Calculated properties

MVS run on LaCo (#194) (remark: doubtful) finished: net moment = 0.25 μB/atom
HSE06 run on AgCu2 (#63) finished: density of states within about 0.4 eV of the Fermi level = 0.237 states/eV per atom
HSE06 run on CaCuAuSn2 (#10), 1 + 1 superlattice finished: density of states within about 0.4 eV of the Fermi level = 0.313 states/eV per atom
HSE06 run on MgHfNbC (#10), 1 + 1 superlattice finished: density of states within about 0.4 eV of the Fermi level = 0.443 states/eV per atom
BLYP run on SrCaMo2O8 (#82), 1 + 1 superlattice (remark: doubtful) finished: hole mass (harmonic mean over directions) = 2.408 m_e
r²SCAN run on Ti2Mn (#139) finished: energy of formation = -0.04 eV/atom
r²SCAN run on BaCdSb2 (#129) finished: volume = 32.5 Å³/atom
r²SCAN run on Mn2CoNi (Cmmm) finished: theoretical band gap = 0.00 eV
SevenNet-0 (machine-learned potential) run on Ba2CuAs (#225) finished: energy of formation = -0.58 eV/atom
HSE06 run on Hf2Ti2Te3Se3 (#2), 2 + 2 superlattice finished: largest spin moment on one atom = 0.938 μB
PBEsol run on AlCo2 (Fd-3m) finished: lattice constant a = 6.546 Å, density = 6.859 g/cm³, mean distance to the nearest neighbour = 2.448 Å, mean distance from Al to its 16 nearest neighbours = 2.744 Å
HSEsol run on A15 Mo3Ga (Pm-3n) finished: theoretical band gap = 0.00 eV; vs experimental value: band gap = 0 eV (A15, a metal, no gap)
r²SCAN run on SrNiRuSi2 (I-4m2) finished: volume = 17.5 Å³/atom
r²SCAN+rVV10 run on CoNi3Se2S2 (#111), 2 + 2 superlattice finished: volume = 17.1 Å³/atom
SevenNet-l3i5 (machine-learned potential) run on Ba2ZrPbO6 (#12) finished: volume = 15.9 Å³/atom
MS1 run on ErHCl, sheet finished: density of states within about 0.2 eV of the Fermi level = 2.186 states/eV per atom, spin polarisation near the Fermi level = -96.10 %, largest spin moment on one atom = 2.675 μB